{"compound": "fluorinated anatase TiO2(101), with 5.2 terminal F and 5.2 bridging F per nm², after adsorbing 0.9 HF per nm²", "system": "lateral cell area of 1.16 nm²", "method": "r2SCAN+rVV10", "remark": "from a provisional projection", "mean ICOHP per F–H bond, added F with 1 H neighbours [eV]": -9.40, "mean ICOBI per F–H bond, added F with 1 H neighbors": 0.70}